Simulation summary

| Crystal | Case | Functional | Remark | ΔE_rxn (species adsorbed separately) [eV] |
|---|---|---|---|---|
| reaction AlH(CH3)2* → AlH(CH3)* + CH3* on Al-terminated RuAl(100) precovered with 1.9 chd per nm² | 1.61 nm² cell, chd: 1,3-cyclohexadiene | RPBE//rev-vdW-DF2 | this method puts whole depositions too far uphill | 0.15 |
| the reaction Ir(cod)* → Ir(cyclo[CCH2CH2CHCHCH2CH2CH])* + H* on Ir(100) | cod: 1,5-cyclooctadiene | r2SCAN+rVV10//rev-vdW-DF2 | this method puts whole depositions too far uphill | -0.46 |